HSE06+D3(BJ) predicts that Ag$_{2}$AsK$_{4}$P (Amm2, orthorhombic) (remark: doubtful: it includes the strain energy of another functional's geometry) has an energy relative to the composition-weighted average of K$_{2}$AgAs and K$_{2}$AgP in their Cmcm forms of 1.036 meV per atom.